DFT results

## Sc4Zr2C3S3 in C2/c
r²SCAN results
field gradient Vzz (Zr): 1.27 ×10²¹ V/m²
field gradient's asymmetry (Zr): 0.21
quadrupole coupling size (Zr): 5.40 MHz
highest NQR line (Zr): 1.61 MHz

## K2Na2SeS in P4mm
r2SCAN+rVV10 results
electrons per atom (filled shells, K 3p): 6.0
band centre from the valence band top (filled shells, K 3p): -13.34 eV
electrons per atom (filled shells, Se 4p): 5.4
band centre from the valence band top (filled shells, Se 4p): -0.63 eV
electrons per atom (filled shells, S 3p): 5.4
band centre from the valence band top (filled shells, S 3p): -0.72 eV